crystal & symmetry & case & method & computed bandgap energy [eV] \\
\hline
ordered GaSe$_{0.5}$S$_{0.5}$ & P$\bar{3}$m1 & sheet, 1L nanosheet & HSE06@PBE & 3.1 \\
ZrPtSe$_2$Te$_2$ & Cm & sheet, 2 ML & HSEsol & 0.5 \\